Simulation summary

DFT (PBEsol) gives the band of the wag of SiH2 bonded to Cl and Ge (one mode per cell) at the reacting site before the step SiH2Cl* → SiH* + HCl(g) (at two bonded surface atoms (Ge-SiH2Cl and Ge-H)) on otherwise hydrogen-terminated Si(110) surface (1.3 nm² cell) (remark: not checked against measurements) a per-cell infrared absorption intensity for light polarized normal to the surface of 95 km/mol.

rev-vdW-DF2 gives the band of the symmetric C-H stretch of CH2 bonded to C and N (one mode per cell) at the reacting site after the step O-H* + O-Hf(NEtMe)3* → (O)2Hf(NEtMe)2* + HNEtMe (earlier: Hf(NEtMe)4 binds at O-H and loses NEtMe as HNEtMe) on amorphous SiO2 surface model (OH coverage = 4.1 nm⁻²) (1.5 nm² cell) (remark: not checked against measurements; one small patch, and a learned potential made the glass; the product may have lower forms) a per-cell infrared absorption intensity for light polarized normal to the surface of 15 km/mol.